Calculations on a sheet of SnZrS4 with DFT (PBEsol) yield an ionization potential of 6.50 eV. With HSE06@PBE, we obtain for a 2D sheet of SeTeW (remark: doubtful) an ionization potential of 5.41 eV. Calculations on a 2D sheet of ordered SnS₁.₅Se₀.₅ with HSEsol (remark: doubtful) yield an ionization potential of 6.82 eV. Calculations on a 2D sheet of SSeW with revPBE (remark: doubtful) yield an ionization potential of 4.97 eV. With DFT (r2SCAN), we obtain for a 2D sheet of As₂CdS₆Sn (fixed CdP₂SnS₆ cell) an ionization potential of 5.70 eV. With TPSS, we obtain for a 2D sheet of BiSbTe₃ an ionization potential of 5.23 eV. With DFT (PBE), we obtain for a 2D sheet of AsBi₃Se₃Te₃ (remark: doubtful) an ionization potential of 5.40 eV. With MS2, we obtain for a 2D sheet of Se₂Ti an ionization potential of 6.30 eV.